First-principles data

formula & space group & case & theory & remark & surface energy [J/m2] \\
\hline
TiSi39C40 & Pm & (20-1) surface & r2SCAN & may be polar & 3.7 \\
Li$_2$Pd & R-3m & (0001) surface & r2SCAN+rVV10 & - & 0.7 \\